First-principles data

According to revPBE+D3(BJ), a neutral Bi-on-S antisite defect (BiS) (next to 3 Bi, 2 In and 1 Sb) in a sheet of Bi2InSbS2Te4 (supercell size: 20 atoms) (remark: doubtful) has a total magnetization of the cell of 0.005 μB and a largest local spin magnetic moment μ_spin of 0.001 μB.
At the PBEsol level, a Pb-for-Ga substitution (PbGa) (site 2 of 2) in monoclinic In3Ga2AlP6 (No. 8) (substitution level 1/6) (remark: doubtful) shows a total magnetization of the cell of 0.233 μB and a largest local spin magnetic moment μ_spin of 0.021 μB.